Computed values

r2SCAN+U gives quadruple perovskite SmCu3Fe4O12 an electrons per atom (filled shells, O 2p) of 5.0 and a band centre from the valence band top (filled shells, O 2p) of -2.96 eV.
DFT-r2SCAN predicts that RuPd3In4 (space group P4/mmm) has an electrons per atom (filled shells, Ru 4d) of 7.6, a band centre from the Fermi level (filled shells, Ru 4d) of -1.81 eV, an electrons per atom (filled shells, Pd 4d) of 9.4, a band centre from the Fermi level (filled shells, Pd 4d) of -3.34 eV, an electrons per atom (filled shells, In 5s) of 1.0 and a band centre from the Fermi level (filled shells, In 5s) of -6.80 eV.
DFT-r2SCAN gives GdNiIn2 (space group Cmcm) an electrons per atom (filled shells, In 5s) of 1.1, a band centre from the Fermi level (filled shells, In 5s) of -6.07 eV, an electrons per atom (filled shells, In 5p) of 2.3 and a band centre from the Fermi level (filled shells, In 5p) of -2.90 eV.
r2SCAN+rVV10 predicts that C12H12N2O7 (space group P21212) has an electrons per atom (filled shells, C 2p) of 2.6, a band centre from the valence band top (filled shells, C 2p) of -5.48 eV, an electrons per atom (filled shells, H 1s) of 0.6, a band centre from the valence band top (filled shells, H 1s) of -6.85 eV, an electrons per atom (filled shells, O 2p) of 4.7 and a band centre from the valence band top (filled shells, O 2p) of -3.73 eV.
r2SCAN+rVV10 predicts that Mg3BiSb (space group P3m1) has an electrons per atom (filled shells, Bi 6s) of 1.9, a band centre from the valence band top (filled shells, Bi 6s) of -10.96 eV, an electrons per atom (filled shells, Bi 6p) of 4.9, a band centre from the valence band top (filled shells, Bi 6p) of -2.37 eV, an electrons per atom (filled shells, Sb 5s) of 1.8 and a band centre from the valence band top (filled shells, Sb 5s) of -9.54 eV.
DFT-r2SCAN gives EuAm3V4O16 (space group P-4m2) an electrons per atom (filled shells, Eu 5d) of 1.0, a band centre from the Fermi level (filled shells, Eu 5d) of -4.48 eV, an electrons per atom (filled shells, Eu 4f) of 6.5, a band centre from the Fermi level (filled shells, Eu 4f) of -0.71 eV, an electrons per atom (filled shells, Am 6d) of 1.1 and a band centre from the Fermi level (filled shells, Am 6d) of -4.65 eV.
r2SCAN+rVV10 predicts that Rb8SnO6 (space group P63cm) has an electrons per atom (filled shells, O 2p) of 5.3 and a band centre from the valence band top (filled shells, O 2p) of -1.38 eV.
DFT-r2SCAN predicts that SrMg2Au4Al (space group R-3m) has an electrons per atom (filled shells, Au 5d) of 9.8, a band centre from the Fermi level (filled shells, Au 5d) of -5.13 eV, an electrons per atom (filled shells, Al 3p) of 2.9 and a band centre from the Fermi level (filled shells, Al 3p) of -4.26 eV.
DFT-r2SCAN predicts that CsNa2Gd2(BO3)(PO4)2 (space group Cmcm) has an electrons per atom (filled shells, Cs 5p) of 6.0, a band centre from the valence band top (filled shells, Cs 5p) of -6.60 eV, an electrons per atom (filled shells, Gd 5d) of 1.2, a band centre from the valence band top (filled shells, Gd 5d) of -2.93 eV, an electrons per atom (filled shells, Gd 4f) of 7.1 and a band centre from the valence band top (filled shells, Gd 4f) of -2.00 eV.
r2SCAN+rVV10 predicts that Cs4Rb2BiSb (space group P-6m2) has an electrons per atom (filled shells, Cs 5p) of 6.0, a band centre from the valence band top (filled shells, Cs 5p) of -10.00 eV, an electrons per atom (filled shells, Rb 4p) of 6.0, a band centre from the valence band top (filled shells, Rb 4p) of -12.36 eV, an electrons per atom (filled shells, Bi 6s) of 1.8 and a band centre from the valence band top (filled shells, Bi 6s) of -8.89 eV.
r2SCAN+U+rVV10 gives C6H20CuMnO16 (space group P-1) an electrons per atom (filled shells, C 2p) of 2.2, a band centre from the valence band top (filled shells, C 2p) of -6.25 eV, an electrons per atom (filled shells, O 2p) of 4.9 and a band centre from the valence band top (filled shells, O 2p) of -4.59 eV.
DFT-r2SCAN predicts that TiTa5Ir2 (space group P-4m2) has an electrons per atom (filled shells, Ti 3d) of 2.9, a band centre from the Fermi level (filled shells, Ti 3d) of -1.68 eV, an electrons per atom (filled shells, Ta 5d) of 4.0, a band centre from the Fermi level (filled shells, Ta 5d) of -2.40 eV, an electrons per atom (filled shells, Ir 5d) of 7.8 and a band centre from the Fermi level (filled shells, Ir 5d) of -3.54 eV.